First-principles data

* WMo in Cmmm, #65, (100) surface plane, 4.7 Å film: DFT-PBEsol mean nearest-neighbour distance 2.645 Å, height difference between the highest and lowest nuclei in the film 2.964 Å, smallest interatomic separation 2.631 Å
* MoReS4 in Pmmn, #59, freestanding sheet, 2 layers: PBE+D3(BJ) mean nearest-neighbour distance 2.386 Å, separation of the outermost nuclei along the surface normal 9.313 Å, mean spacing of neighbouring layers 6.026 Å
* GaAl3Sb4 in R3m, #160, (11-20) surface plane, 4.4 Å film: DFT-PBE mean nearest-neighbour distance 2.644 Å, height difference between the highest and lowest nuclei in the film 2.790 Å, smallest interatomic separation 2.642 Å
* Ti2Ag in I4/mmm, #139, (110) surface plane, 4.0 Å film: DFT (LDA) mean nearest-neighbour distance 2.642 Å, height difference between the highest and lowest nuclei in the film 1.892 Å, smallest interatomic separation 2.604 Å
* MoSeTe in P21/m, sheet, 1 layer: PBE+D3(BJ) mean nearest-neighbour distance 2.607 Å, separation of the outermost nuclei along the surface normal 3.733 Å, unit-cell parameter a 3.246 Å, cell length b 6.290 Å
* WMoS2Te2 in Cm, #8, freestanding sheet, 2 layers: r2SCAN+D3(BJ) mean nearest-neighbour distance 2.503 Å, separation of the outermost nuclei along the surface normal 10.61 Å, mean spacing of neighbouring layers 6.928 Å
* Fe2P-type Pt2Ge in P-62m, #189, (10-10) surface plane, 11.7 Å film: DFT-PBEsol mean nearest-neighbour distance 2.476 Å, height difference between the highest and lowest nuclei in the film 10.04 Å, smallest interatomic separation 2.366 Å
* RuCo6 in C2/m, #12, (100) surface plane, 7.8 Å film: DFT-PBEsol mean nearest-neighbour distance 2.402 Å, height difference between the highest and lowest nuclei in the film 7.045 Å, smallest interatomic separation 2.376 Å